monoclinic Mn5Fe5Ga2 (space group C2/m), Mo atom occupying a Fe lattice site (next to 3 Fe, 3 Ga and 6 Mn), with 6.67% molybdenum by PBEsol (remark: doubtful) => cell parameter a 10.74 angstrom, cell parameter along the b axis 3.568 angstrom, length of lattice vector c 7.884 angstrom, average distance from the dopant site to its 12 nearest neighbors 2.574 angstrom, relative variation of the volume per atom 1.205 %
trigonal In3Au3PdSn2 (space group P3m1), Sb atom occupying a Sn lattice site (10-fold site), site fraction 1/8 by r2SCAN => density of states within about 0.4 eV of the Fermi energy 0.347 states/eV per atom
TiSn3NbS10 (space group P3m1), neutral S vacancy (site 1 of 10), 45-atom cell by HSE06+D3(BJ) => density of states within about 0.4 eV of the Fermi energy 0.162 states/eV per atom
La2Cs2SeSTe2 (space group Pm) by HSE06 => ρ 4.869 g/cm^3, average nearest-neighbor distance ⟨dNN⟩ 3.207 angstrom, average distance from Se to its 3 nearest neighbors 3.059 angstrom, average distance from S to its 3 nearest neighbors 2.944 angstrom
hexagonal BaLaZn4 (space group P6/mmm) by HSE06 => E_f -0.30 eV atom⁻¹
IrPdSi2 (space group P21/m) by r2SCAN => cell parameter a 5.453 angstrom, cell parameter along the b axis 3.517 angstrom, length of lattice vector c 6.082 angstrom, ρ 10.10 g/cm^3, average nearest-neighbor distance ⟨dNN⟩ 2.410 angstrom, β angle of the conventional unit cell 90.70 °
tetragonal ZrTi4Fe5(1 1 0) surface (space group P4/mmm), t_film = 4.2 Å by r2SCAN (remark: doubtful) => magnetic moment per atom 0.38 Bohr magnetons per atom
monoclinic MgZn2Cd2HgTe6 (space group Cm) by HSE06 => average volume per atom 32.9 Å³ per atom
Au4Pd3 (space group Immm) by r²SCAN+SOC (remark: doubtful: it includes the strain energy of another functional's geometry) => E_f -0.12 eV atom⁻¹
trigonal Mg6PtAg2(10-11) surface (space group P-3m1), t_film = 11.0 Å by WC (remark: doubtful: it includes the strain energy of another functional's geometry) => E_surf 1.11 J m-2
Ta2WSi2 (space group P4/mbm), neutral Ta-on-W antisite, 30-atom cell by HSE12s => density of states within about 0.4 eV of the Fermi energy 0.422 states/eV per atom
Sc3CuCd3Si2 (space group P-62m) by PBEsol => density of states within about 0.4 eV of the Fermi energy 0.397 states/eV per atom
orthorhombic BaCu2Al3 (space group Cmcm), Au atom occupying a Cu lattice site, site fraction 1/8 by HSE06 => substitution energy E_sub -0.69 eV
orthorhombic MgScPt4Si2 (space group Amm2) by HSE06 => density of states within about 0.4 eV of the Fermi energy 0.226 states/eV per atom
TeAsCl (space group P3m1) by HSE06+D3(BJ) (remark: doubtful: it includes the strain energy of another functional's geometry) => E_f -0.32 eV atom⁻¹
rhombohedral bismuth iodide by PET-OMAD-S+D3(BJ) (machine-learned potential) => elastic constant C44 9.59 GPa, Poisson's ratio from the Hill-averaged bulk and shear moduli 0.284
hexagonal Hf3AuCu2Zn3(10-10) surface (space group P-62m), t_film = 6.0 Å by HSE06 => calculated VBM–CBM gap 0.00 eV
rhombohedral Ba3W2O9 (space group R-3c), Rb atom occupying a Ba lattice site, site fraction 1/6 by optB86b-vdW => net spin magnetisation per cell 0.999 μ_B, maximum site-projected spin moment 0.524 μ_B
monoclinic Hf2Se3(0 1 0) surface (space group P21/m), t_film = 5.5 Å by r2SCAN => average nearest-neighbor distance ⟨dNN⟩ 2.565 angstrom, slab thickness between the outermost nuclei 4.534 angstrom, closest atom–atom distance 2.486 angstrom
monoclinic Ca5VO6 (space group C2/m), S atom occupying an O lattice site (site 1 of 2), site fraction 1/24 by HISS (remark: not the ground state) => calculated largest gap near EF 3.753 eV, calculated E_LUMO − E_HOMO 3.753 eV, net spin magnetisation per cell 12 μ_B, maximum site-projected spin moment 2.514 μ_B
rhombohedral Ba6Pt2PdAu (space group R3), neutral Pd-on-Pt antisite (site 1 of 2), 30-site supercell by r2SCAN => density of states within about 0.4 eV of the Fermi energy 0.600 states/eV per atom
triclinic InGa2BNP3 (space group P1) by PBEsol+D3(BJ) (remark: doubtful: it includes the strain energy of another functional's geometry) => E_f -0.19 eV atom⁻¹
trigonal Al2GaB3N6 (space group P31m) by PBEsol => average volume per atom 8.3 Å³ per atom
rhombohedral MgRh2BiO6 (space group R3), C atom occupying an O lattice site (3-fold site), site fraction 1/24 by r2SCAN (remark: doubtful: the result may have an error that comes from the set-up or the analysis) => average distance from the dopant site to its 3 nearest neighbors 2.070 angstrom